First-principles data

With PBEsol on r²SCAN geometries, we obtain for Ag dissolved in hexagonal MoC (molybdenum monocarbide) in P-6m2, no. 187 (element-rich limits at μi = μi(pure element) or where a vacancy formation energy reaches zero, other compounds neglected) (remark: the same calculation in r2SCAN missed its lab check; this route is in doubt) an activation energy for C-vacancy-mediated diffusion at equilibrium under Mo-rich conditions, referenced to the most stable site of 7.01 eV and an equilibrium activation energy Q for diffusion via C vacancies in the C-rich limit, measured from its lowest-energy site of 8.36 eV.
Calculations on Ni dissolved in cubic ZrC (zirconium carbide) in Fm-3m, no. 225 (element-rich limits at μi = μi(pure element) or where a vacancy formation energy reaches zero, other compounds neglected) with PBEsol on r²SCAN geometries (remark: the same calculation in r2SCAN missed its lab check) yield an activation energy for C-vacancy-mediated diffusion at equilibrium under Zr-rich conditions, referenced to the most stable site of 2.42 eV and an equilibrium activation energy Q for diffusion via C vacancies in the C-rich limit, measured from its lowest-energy site of 3.39 eV.
Calculations on dissolved Pd in TiC in Fm-3m (rich limits set by the pure elements or spontaneous vacancies, ignoring other compounds) with RPBE on r²SCAN geometries (remark: the same calculation in r2SCAN missed its lab check) yield an activation energy for C-vacancy-mediated diffusion at equilibrium under Ti-rich conditions, referenced to the most stable site of 2.48 eV and an equilibrium activation energy Q for diffusion via C vacancies in the C-rich limit, measured from its lowest-energy site of 3.98 eV.
With optB86b-vdW on r²SCAN geometries, we obtain for dissolved Sn in WC in P-6m2 (rich limits set by the pure elements or spontaneous vacancies, ignoring other compounds) (remark: the same calculation in r2SCAN missed its lab check; this route is in doubt) an activation energy for C-vacancy-mediated diffusion at equilibrium under W-rich conditions, referenced to the most stable site of 8.69 eV and an equilibrium activation energy Q for diffusion via C vacancies in the C-rich limit, measured from its lowest-energy site of 10.17 eV.